Simulation summary

formula  space group  case  method  remark  result
WTiSiN  Pmm2  -  DFT-PBEsol  -  formation energy from the elements -0.56 eV/atom
Cd2Cu  P4/mmm  -  MACE-MPA-0 (machine-learned potential)  -  bulk elastic modulus 59 GPa
monoclinic digallium triselenide  -  (001)-plane biaxial strain: +0.8%  DFT-PBEsol  doubtful  static dielectric constant 12.2
Ba2Mn2FeCoP4  C222  at 3 GPa  HSEsol+SOC  -  theoretical energy gap 0.00 eV